Calculated properties

Crystal  Symmetry  Functional  Formation energy [eV per atom]  lab value
KAlHF3  Pmmm  r2SCAN+rVV10  -2.81  -
La4C3  I-43d  HSE06  0.00  -
BaGeTe2  R-3m, #166  r2SCAN  -0.93  -
HgIn2Se2  R-3m, #166  r2SCAN+rVV10  -0.43  -
LiMgPtGe  F-43m, #216  r2SCAN  -0.65  -
Ba2Sr4N3H3  C2/m, #12  r2SCAN+rVV10  -0.77  -
AgCuI2  P4/nmm, #129  optB86b-vdW  -0.14  -
LuZn  Pm-3m  LDA  -0.34  -
CsGaS2-mC16  -  r2SCAN+rVV10  -1.26  -
Mg6RhGe2H6  P-3m1, #164  r2SCAN  -0.30  -
BN  Immm  r2SCAN+D4  -1.22  BN (hexagonal, P63/mmc): formation enthalpy = -254.4 kJ/mol (298 K)
Al4CrO5(OH)5  Cmc21  r2SCAN+rVV10  -2.42  -
Bi(BF4)F2  P2_1, #4  r2SCAN+rVV10  -2.85  -
Y2HfZrSb2  P-4m2  r2SCAN  -0.90  -
BiHg2F5  P2_1/m, #11  r2SCAN  -1.91  -
HgTe  Pm-3m, #221  r2SCAN+rVV10  0.25  HgTe (F-43m): formation enthalpy = -0.165 eV/atom (298 K)
KLiBe2F6  P1, #1  r2SCAN+rVV10  -3.39  -
BeGeF6  R-3, #148  r2SCAN  -2.86  -
PNCl2  Cmc2_1, #36  r2SCAN+rVV10  -0.77  P4N4Cl8 (phase not stated): formation enthalpy = -259.2 kcal/mol (relative to white phosphorus)
KInH3  Pm-3m, #221  PBEsol  -0.02  -
LiSc(CN2)2  R-3m, #166  r2SCAN+D4  -0.82  -
Ta2Pt2GaAl  P-4m2, #115  r2SCAN  -0.74  -
LaAgSi  P-6m2, #187  r2SCAN  -0.58  -
Li5B2H2  P-6m2, #187  r2SCAN  -0.23  -
BaPoO3  Imma  HSE06  -1.76  -
NaSnVO4  Cmcm, #63  r2SCAN+rVV10  -2.15  -
MgRh2Al  P4/mmm, #123  r2SCAN  -0.89  -
Li2BaSrN2  P-3m1, #164  r2SCAN+rVV10  -0.49  -
HfWB4  Immm, #71  PBEsol  -0.63  -
CuGaAl  F-43m, #216  r2SCAN  -0.17  -
Ga2NbSbO8  P2, #3  r2SCAN  -2.17  -
CsBiMo2O8  Pccm, #49  r2SCAN  -2.06  -